crystal  case  theory  remark  result
amorphous InGaZnO4 (cooled at 3 K/ps)  Zn atom (neighbours O at 1.85, 1.90 and 2.02 Å; H at 1.66 Å; nearest metal Zn at 2.81 Å; 1.62 Å from the defect) at an O vacancy holding one H (charge -1; as H on metal; the missing O was bonded to 1 In, 1 Ga and 2 Zn; nearest metals Zn at 1.6 Å, Zn at 1.9 Å, Ga at 2.2 Å, In at 2.6 Å and Ga at 3.0 Å)  r2SCAN ΔSCF  not checked against measurements; a learned potential made the glass; metals trap two of the electrons, and in HSE06 such forms are almost never as stable as charge +1; without the cell's charged background, about 0.2 eV higher per unit of positive charge  Zn 2p binding energy relative to the average for zinc in the defect-free film 0.23 eV
wurtzite ZnO  substitutional silver impurity at the zinc site neighboring a substitutional sulfur impurity at the oxygen site, charge -1, atom: Zn with 3 O at 1.97 to 1.98 Å and 1 S at 2.22 Å, 2.2 Å from the defect  HSE06 ΔSCF on r2SCAN geometries  such values missed their lab check, which had only other elements  ΔBE(Zn 2p) vs. defect-free bulk -0.32 eV
amorphous In-Zn oxide (In:Zn = 1:3)  Zn atom (neighbours O at 1.95, 2.00 and 2.05 Å; H at 1.69 Å; nearest metal Zn at 2.93 Å; 1.69 Å from the defect) at interstitial H (charge -1; as H on metal; nearest metals Zn at 1.7 Å, In at 1.9 Å, Zn at 2.6 Å, Zn at 2.8 Å and Zn at 3.2 Å)  HSE06 ΔSCF on r2SCAN geometries  not checked against measurements; a learned potential made the glass; usually not the lowest form at this charge; without the cell's charged background, about 0.2 eV higher per unit of positive charge  Zn 2p binding energy relative to the average for zinc in the defect-free film -0.08 eV
amorphous oxide with a metal composition of In:Ga:Zn = 1:3:2  Zn atom (with a share of the trapped electrons; neighbours O at 1.92, 2.04 and 2.10 Å; nearest metal In at 2.52 Å; 4.68 Å from the defect) at an O vacancy holding one H (charge -1; as H on metal; the missing O was bonded to 1 In, 1 Ga and 2 Zn; nearest metals Ga at 1.5 Å, Zn at 1.9 Å, Zn at 2.6 Å, In at 2.7 Å and Ga at 3.6 Å)  r2SCAN ΔSCF  not checked against measurements; a learned potential made the glass; it may ionize in a larger cell; metals trap two of the electrons, and in HSE06 such forms are almost never as stable as charge +1; without the cell's charged background, about 0.2 eV higher per unit of positive charge  Zn 2p binding energy relative to the average for zinc in the defect-free film -0.36 eV
amorphous oxide with a metal composition of In:Ga:Zn = 1:1:4  Zn atom (with a share of the trapped electrons; neighbours O at 1.92 and 1.97 Å; nearest metal Zn at 2.39 Å; 1.49 Å from the defect) at an O vacancy (charge 0; the missing O was bonded to 4 Zn; nearest metals Zn at 1.5 Å, Zn at 1.8 Å, Zn at 1.9 Å, Zn at 2.8 Å and Zn at 3.3 Å)  LAK ΔSCF on r2SCAN geometries  not checked against measurements; a learned potential made the glass  Zn 2p binding energy relative to the average for zinc in the defect-free film 0.62 eV
amorphous In-Ga-Zn oxide (In:Ga:Zn = 2:1:1)  Zn atom (neighbours O at 1.83, 1.87, 1.96 and 2.31 Å; nearest metal Zn at 2.80 Å; 2.4 Å from the defect) at interstitial H (charge +1; as a hydroxyl; nearest metals Zn at 2.4 Å, Ga at 2.5 Å, In at 2.7 Å, Zn at 2.8 Å and Ga at 3.1 Å)  HSE06 ΔSCF on r2SCAN geometries  not checked against measurements; a learned potential made the glass; without the cell's charged background, about 0.2 eV higher per unit of positive charge  Zn 2p binding energy relative to the average for zinc in the defect-free film 0.21 eV